{"compound": "MoOCl4 adsorbed on Si-terminated hexagonal MoSi2(10-11)", "method": "rev-vdW-DF2", "remark": "this method missed its lab check on binding energies", "harmonic free energy of adsorption at 10 Pa (200 °C) [eV]": -1.81, "harmonic free energy of adsorption at 10 Pa (300 °C) [eV]": -1.52, "harmonic free energy of adsorption at 10 Pa (400 °C) [eV]": -1.24}